RbYS2 (R-3m), neutral S vacancy, 28-atom cell; PBE; average outward displacement of the defect's nearest neighbors 0.063 Å; largest host-atom relaxation distance 0.063 Å
W2SSe2Te (P3m1, trigonal), neutral selenium vacancy (V_{Se}) (site 1 of 2), 24-atom cell; r2SCAN+D3(BJ); average outward displacement of the defect's nearest neighbors -0.111 Å; largest host-atom relaxation distance 0.140 Å
TiSn2Se6 (P-3m1, trigonal), neutral selenium vacancy (V_{Se}) (site 1 of 3), 36-atom cell; PBE+D3(BJ) (remark: doubtful: the cells may differ in a second way, such as a distortion that only some of them made, so their differences needn't come from the stated change); average outward displacement of the defect's nearest neighbors 0.006 Å; largest host-atom relaxation distance 0.639 Å
In4Ga3AlN8 (Cm, monoclinic), neutral nitrogen vacancy (V_{N}) (site 2 of 8), 32-atom cell; PBEsol; average outward displacement of the defect's nearest neighbors -0.120 Å; largest host-atom relaxation distance 0.237 Å
cesium triiodogermanate (R3m, rhombohedral), neutral germanium vacancy (V_{Ge}), 45-atom cell; r2SCAN; average outward displacement of the defect's nearest neighbors 0.224 Å; largest host-atom relaxation distance 0.443 Å
Ge5SnN8 (Pm, monoclinic), neutral nitrogen vacancy (V_{N}) (site 4 of 8), 28-atom cell; PBE; average outward displacement of the defect's nearest neighbors -0.066 Å; largest host-atom relaxation distance 0.084 Å
pyrite-type NiAs2 (Pa-3), neutral As vacancy, 24-atom cell; PBE; average outward displacement of the defect's nearest neighbors -0.024 Å; largest host-atom relaxation distance 0.276 Å
GeSiN2O (Cc, monoclinic), neutral silicon-on-germanium antisite defect (Si_{Ge}), 30-atom cell; LDA; average outward displacement of the defect's nearest neighbors -0.095 Å; largest host-atom relaxation distance 0.178 Å
SnGe2SeTe2 (P3m1, trigonal), neutral tin-on-germanium antisite defect (Sn_{Ge}) (6-fold site), 24-atom cell; PBE; average outward displacement of the defect's nearest neighbors 0.076 Å; largest host-atom relaxation distance 0.102 Å
Ba2MgReO6 (Fm-3m), neutral O vacancy, 30-atom cell; PBE; average outward displacement of the defect's nearest neighbors 0.069 Å; largest host-atom relaxation distance 0.120 Å
HfZr2TiO8 (I-4, tetragonal), neutral zirconium vacancy (V_{Zr}) (4-fold site), 24-atom cell; PBEsol; average outward displacement of the defect's nearest neighbors 0.272 Å; largest host-atom relaxation distance 0.389 Å
InGaSSe (P3m1), neutral In vacancy (next to 1 Ga and 3 S), 32-atom cell; PBE+D3(BJ); average outward displacement of the defect's nearest neighbors -0.043 Å; largest host-atom relaxation distance 0.659 Å
HgZn2SeTe2 (P3m1), neutral Te-on-Hg antisite, 24-atom cell; PBEsol; average outward displacement of the defect's nearest neighbors 0.114 Å; largest host-atom relaxation distance 0.706 Å
Hf2ZrS3Se3 (P3m1, trigonal), neutral zirconium-on-hafnium antisite defect (Zr_{Hf}) (site 1 of 2), 36-atom cell; r2SCAN+D3(BJ); average outward displacement of the defect's nearest neighbors 0.022 Å; largest host-atom relaxation distance 0.030 Å
BST 50/50 (R3m, rhombohedral), neutral strontium vacancy (V_{Sr}), 40-atom cell; PBEsol; average outward displacement of the defect's nearest neighbors 0.086 Å; largest host-atom relaxation distance 0.105 Å
GeSi9 (I-4m2, tetragonal), neutral germanium-on-silicon antisite defect (Ge_{Si}) (site 4 of 5), 50-atom cell; PBEsol; average outward displacement of the defect's nearest neighbors 0.039 Å; largest host-atom relaxation distance 0.040 Å
Ge2SbAsTe5 (P3m1, trigonal), neutral arsenic-on-germanium antisite defect (As_{Ge}) (site 2 of 2), 36-atom cell; rev-vdW-DF2; average outward displacement of the defect's nearest neighbors -0.022 Å; largest host-atom relaxation distance 0.072 Å
Ta3Nb2C5 (C2/m, monoclinic), neutral tantalum-on-niobium antisite defect (Ta_{Nb}), 30-atom cell; PBEsol; average outward displacement of the defect's nearest neighbors -0.012 Å; largest host-atom relaxation distance 0.013 Å
Zr2Sn2S7Se (Cm, monoclinic), neutral sulfur vacancy (V_{S}) (site 3 of 5), 24-atom cell; r2SCAN; average outward displacement of the defect's nearest neighbors 0.105 Å; largest host-atom relaxation distance 0.571 Å
SnGe2SiO8 (C2/m, monoclinic), neutral tin-on-germanium antisite defect (Sn_{Ge}), 36-atom cell; LDA; average outward displacement of the defect's nearest neighbors 0.115 Å; largest host-atom relaxation distance 0.139 Å
red copper oxide (Pn-3m, cubic), neutral copper vacancy (V_{Cu}), 24-atom cell; r2SCAN; average outward displacement of the defect's nearest neighbors -0.105 Å; largest host-atom relaxation distance 0.105 Å
BaSrMgWO6 (F-43m), neutral Sr vacancy, 40-atom cell; PBE; average outward displacement of the defect's nearest neighbors 0.095 Å; largest host-atom relaxation distance 0.096 Å
RuNiAl2 (Fm-3m, cubic), neutral ruthenium vacancy (V_{Ru}), 32-atom cell; PBEsol; average outward displacement of the defect's nearest neighbors -0.068 Å; largest host-atom relaxation distance 0.068 Å
GaAlPSb (Cm), neutral Sb vacancy, under -1.5% of biaxial strain in the (10-10) plane (on the ordered crystal's own axes), 36-atom cell; PBEsol; average outward displacement of the defect's nearest neighbors -0.370 Å; largest host-atom relaxation distance 0.680 Å
diamond cubic elemental silicon, neutral silicon vacancy (V_{Si}), 54-atom cell; PBEsol; average outward displacement of the defect's nearest neighbors -0.174 Å; largest host-atom relaxation distance 0.174 Å
SiGeO4 (P1, triclinic), neutral oxygen vacancy (V_{O}) (site 2 of 8), 24-atom cell; PBEsol; average outward displacement of the defect's nearest neighbors -0.164 Å
strontium tin oxide (Imma, orthorhombic), neutral strontium vacancy (V_{Sr}), 30-atom cell; PBEsol; average outward displacement of the defect's nearest neighbors 0.266 Å; largest host-atom relaxation distance 0.302 Å
GeSi2 (Cm, monoclinic), neutral silicon-on-germanium antisite defect (Si_{Ge}) (site 3 of 3), 36-atom cell; PBEsol; average outward displacement of the defect's nearest neighbors -0.036 Å; largest host-atom relaxation distance 0.040 Å
Hf2SSe2Te (P3m1, trigonal), neutral tellurium vacancy (V_{Te}), under +1.2% of biaxial strain in the (0001) plane (on the ordered crystal's own axes), 24-atom cell; PBE+D3(BJ); average outward displacement of the defect's nearest neighbors 0.002 Å; largest host-atom relaxation distance 0.035 Å
Ba3Al2TiO8 (Cm, monoclinic), neutral oxygen vacancy (V_{O}) (site 8 of 8), 28-atom cell; PBEsol; average outward displacement of the defect's nearest neighbors -0.077 Å; largest host-atom relaxation distance 0.107 Å
GaB2Al3N6 (P31m, trigonal), neutral boron vacancy (V_{B}), 36-atom cell; PBEsol; average outward displacement of the defect's nearest neighbors 0.300 Å; largest host-atom relaxation distance 0.372 Å
AgCu4Al5 (Cm, monoclinic), neutral silver-on-copper antisite defect (Ag_{Cu}) (next to 2 Ag, 7 Al and 3 Cu), 30-atom cell; PBEsol; average outward displacement of the defect's nearest neighbors 0.051 Å; largest host-atom relaxation distance 0.093 Å